Calculated properties

Within hybrid DFT (HSE06), BiScO<sub>3</sub> (Cc, #9) (+3% (100) biaxial strain) is found to have a theoretical band gap of 3.95 eV.

Pt<sub>5</sub>Ti (Cmmm, #65) was studied in rev-vdW-DF2, where its theoretical band gap equals 0.00 eV.

ordered CsNbTe<sub>0.5</sub>S<sub>0.5</sub>Se<sub>2</sub> (P1, #1) was studied in DFT (r2SCAN) (remark: doubtful: so small a gap may close between the k-points), where its theoretical band gap equals 0.04 eV.

Within HISS, GaCuBa (P-6m2, #187) (constrained to the BaPdGa lattice) is found to have a theoretical band gap of 0.00 eV.